First-principles data

| Compound | Case | Method | Remark | ΔE_rxn per added molecule, 0 → 0.9 nm⁻² [eV] | ΔE_rxn per added molecule, 0.9 → 1.7 nm⁻² [eV] | ΔE_rxn per added molecule, 1.7 → 2.6 nm⁻² [eV] | ΔE_rxn per added molecule, 2.6 → 3.4 nm⁻² [eV] |
|---|---|---|---|---|---|---|---|
| amorphous Si3N4, surface groups: 4.3 NH2/nm² + 4.3 NH/nm² | inhibitor layer of dichlorodimethylsilane (bound by SiMe2Cl2 + H* → SiC2H6Cl* + HCl), 1.16 nm² cell | rev-vdW-DF2//r2SCAN+rVV10 | r2SCAN+rVV10 missed its lab check on layers' densities and losses; one patch of a glass that a learned potential made; the slab has a lower form | -0.19 | 0.01 | 0.30 | 0.90 |